DFT results

monoclinic BaSrPH (P21/c) / r2SCAN+rVV10 / E_f: -1.07 eV per atom
orthorhombic V3NiB5 (Cmcm) / DFT (r2SCAN) / E_f: -0.72 eV per atom
triclinic ordered Cs0.5Li0.5BeI1.5Br1.5 (P1) / r2SCAN+rVV10 / net spin moment: 0.00 μB per atom
2H-CuAlO2 (P63/mmc) / first-order quasi-harmonic phonons in HSE06 (with r2SCAN's k-mesh correction) / maximum linear thermal expansion coefficient over all directions at room temperature (HSE06): 8.1 ×10⁻⁶ K⁻¹
tetragonal CsZn2SiAs3 (P42/mmc) / DFT (r2SCAN) / ρ_calc: 5.01 g/cc / energy relative to the most stable decomposition products: 41 meV per atom / cohesion energy: 2.78 eV per atom / electronic density of states at the Fermi level N(EF): 0.17 per eV per atom
Mg4Nb2O9 (P-3c1) / hybrid DFT (HSE06) / calculated Eg (direct): 5.38 eV / ρ_calc: 4.41 g/cc / energy relative to the most stable decomposition products: -21 meV per atom
BeGeAs2 (I-42d), (100) surface / r2SCAN+rVV10 / surface energy per unit area: 1.13 J m⁻²
orthorhombic CaCoRh2O5 (Cmcm), gap: own, wavelength: 365, period: 100, width: 30, height: 150 / r2SCAN+U, with independent particles / 365 nm refractive index (RI) of the film: 2.85 / thin-film extinction coefficient (k) at λ = 365 nm: 1.29
trigonal TiNbS3 (P3m1) / DFT (r2SCAN) / atomic volume: 18.4 Å³ per atom
tetragonal AgInSiTe4 (I-4), temperature: 300 / DFT (r2SCAN) / κL along the highest-κ direction at room temperature (r2SCAN, BTE): 2.15 W m⁻¹ K⁻¹ / lattice contribution to the thermal conductivity at room temperature (directional average, single isotope per element, r2SCAN + BTE): 2.12 W m⁻¹ K⁻¹ / r2SCAN BTE 4ph share of heat-carrying phonon scattering at room temperature: 10.8 % / Λ at κ_cum/κL = 0.5 (r2SCAN phonon BTE, 300 K): 84.4 nm / a-axis lattice thermal conductivity at room temperature (r2SCAN, phonon BTE): 2.15 W m⁻¹ K⁻¹ / lattice contribution to the thermal conductivity along b at room temperature (Boltzmann transport, r2SCAN meta-GGA): 2.15 W m⁻¹ K⁻¹
monoclinic Hg3NiO5 (C2/c) / r2SCAN+U / E_f: -0.43 eV per atom
monoclinic Se2S (C2), temperature: 300 / r2SCAN+rVV10 / lattice thermal conductivity along [001] at room temperature obtained by solving the BTE with r2SCAN force constants: 3.80 W m⁻¹ K⁻¹
triclinic Mg2Ga2(CN2)5 (P-1) / r2SCANh / calculated band gap: 3.54 eV
rhombohedral ZnMnTi2O6 (11-20) (R3) / r2SCAN+U / surface energy per unit area: 1.35 J m⁻²
monoclinic Ag3Cd2In (P2/c) / DFT (r2SCAN) / atomic volume: 19.1 Å³ per atom
monoclinic Ca2MgTe3 (P2/m) / r2SCAN+rVV10 / atomic volume: 32.3 Å³ per atom
wurtzite-derived beryllium silicon nitride / DFT (r2SCAN) / TD-DFT reflectivity R at λ = 58.4 nm: 41.9 % / TD-DFT reflectivity R at λ = 30.4 nm: 1.21 % / TD-DFT optical penetration depth δp at λ = 58.4 nm: 5.8 nm / TD-DFT optical penetration depth δp at λ = 30.4 nm: 27.3 nm
γ-sulfur (100) / r2SCAN+rVV10 / surface energy per unit area: 0.14 J m⁻²
hexagonal AlRhO3 (P63/mmc), temperature: 300 / Boltzmann equation in PET-MAD, on a structure that the potential relaxed and DFT didn't / orientationally averaged κph at room temperature from the BTE with MLIP force constants: 76.77 W m⁻¹ K⁻¹ / phonon thermal conductivity in the direction of highest conductivity at room temperature from Boltzmann transport calculations with an ML potential: 99.76 W m⁻¹ K⁻¹ / MLIP-BTE phonon thermal conductivity at room temperature, minimised over all directions: 30.80 W m⁻¹ K⁻¹ / κL,max/κL,min at room temperature (MLIP, BTE): 3.24 / orientation-averaged phonon thermal conductivity at room temperature excluding phonon-isotope scattering (BTE with MLIP force constants): 76.94 W m⁻¹ K⁻¹ / phonon ⟨Γ/ω⟩ at room temperature (MLIP, BTE): 0.42 %
hexagonal BaAg4Cd (P-6m2) / DFT (r2SCAN) / net spin moment: 0.00 μB per atom
monoclinic ordered LiGa1.5Al0.5AsTe2 (Cm) / DFT (r2SCAN) / E_f: -0.65 eV per atom
monoclinic SnSi2O6 (C2/c) / hybrid DFT (HSE06) / calculated band gap: 5.26 eV
trigonal ordered Na0.5Li0.5BC (P-3m1) / DFT (r2SCAN) / net spin moment: 0.00 μB per atom
tetragonal LiHf3N4 (I4/mmm) / DFT (r2SCAN) / rigidity modulus: 179 GPa / elastic modulus: 430 GPa
cubic germanium telluride (GeTe) (P213) / DFT (r2SCAN) / calculated band gap: 0.54 eV [measured: GeTe (amorphous): optical gap = 0.5 eV (300 K, photon energy where absorption coefficient is 100 cm-1, optical absorption)]
CmVO4 (I41/amd) / r2SCAN+U / ρ_calc: 7.03 g/cc / energy relative to the most stable decomposition products: -216 meV per atom
rhombohedral ordered Ga0.2Al0.8Sb (R3m) / r2SCAN+rVV10 / bulk elastic modulus: 57 GPa
orthorhombic ordered Cs2Hg0.5Cd0.5Sn (Pmma) / r2SCAN+rVV10 / E_f: -0.34 eV per atom
monoclinic Y3SnSe2 (C2/c) / DFT (r2SCAN) / atomic volume: 26.2 Å³ per atom
TiNb2C3 (P-3m1) / anisotropic Eliashberg theory in PBEsol / Tc (aniso. Eliashberg): 5.6 K
monoclinic PoTe (010) (P2) / r2SCAN+rVV10 / surface energy per unit area: 0.32 J m⁻²
spinel magnesium orthogermanate / r2SCAN, from the elastic constants / vL (polycrystal): 8.58 km/s / transverse elastic wave velocity vt of the polycrystalline material: 4.99 km/s / Debye temperature θD calculated from elastic constants: 762 K [measured: longitudinal speed of sound = 8.54 km/s (spinel, polycrystal), transverse speed of sound = 4.9 km/s (spinel, polycrystal)]